Calculated properties

Si, substitutional nickel impurity (Ni(Si)), charge +1, spin 1/2, about C3v symmetry, nucleus: Si with 4 Si at 2.35 to 2.36 Å, 5.87 Å from the atom with the most spin, mean of 3 alike by DD-PBE0 on HSE06 geometries (remark: sensitive to the k-mesh; the isotropic part lacks core polarization) → isotropic ²⁹Si hyperfine coupling a -12.6 MHz, axial ²⁹Si hyperfine coupling b (A∥ = a + 2b) -4.00 MHz